Simulation summary

We ran GGA-PBEsol on S diffusion in bulk Ru (remark: the same calculation in r2SCAN missed its lab check) and found that its S_Ru–V_Ru pair migration barrier is 1.60 eV and its migration barrier of the S interstitial or interstitialcy is 0.99 eV.

When S diffusion along the coincident-site Ru(0001)/TiN(111) heterointerface (N-terminated TiN) (coincidence-site match of 16:13 surface cells, θ = 13.9°, TiN strain 0.3%, 0.3%) is calculated with GGA-PBEsol (remark: the same calculation in r2SCAN missed its lab check; an idealized interface), the activation energy for migration of the S–vacancy pair on Ru sites along [2-1-10] is 1.97 eV and the activation energy for migration of the S–vacancy pair on Ru sites along [01-10] is 1.97 eV.